formula & case & functional & remark & In 3d5/2 relative binding energy (substrate line set to zero) [eV] & initial-state contribution to the In 3d5/2 core-level shift relative to the substrate peak [eV] & final-state relaxation term in BE(In 3d5/2) − BE(substrate In 3d5/2) [eV] \\
\hline
hydroxylated (111) surface of bixbyite-type In$_2$O$_3$ with a bridging OH coverage of 3.4 nm⁻² & surface In atom (bonded to 5 O; 1.4 Å below the adsorbate-free surface's top heavy atom) beside the adsorbed product of the step O-InMe2* + O3 → O-InMe(CH2-OOOH)* (earlier: InMe3 binds at O-H and loses Me as CH4), at a coverage of 0.56/nm² & r2SCAN ΔSCF on r2SCAN+rVV10 geometries & its lab check passed, but had no case like this; the product may have lower forms & 0.41 & 0.35 & 0.06 \\